DFT results

Formula	Space group	Case	Method	Average lattice thermal conductivity at 700 K from the Boltzmann transport equation (HSE06) [W/(m·K)]	min. principal κ$_{L}$ (700 K, BTE, HSE06) [W/(m·K)]	κ$_{L}$,max/κ$_{L}$,min at 700 K (HSE06, BTE)	Average phonon linewidth as a percentage of frequency at 700 K from a BTE calculation at the HSE06 level [%]	Proportion of lattice thermal conductivity due to interband phonon tunnelling at 700 K (Boltzmann transport, HSE06) [%]	Orientationally averaged lattice thermal conductivity κ$_{lat}$ with grain-boundary scattering (d = 20 nm, T = 700 K, HSE06-BTE) [W/(m·K)]
defect chalcopyrite ZnGa$_{2}$Te$_{4}$	No. 82	temperature: 700, grain: 20	Boltzmann equation in the hybrid HSE06	2.08	1.95	1.21	2.75	3.79	0.862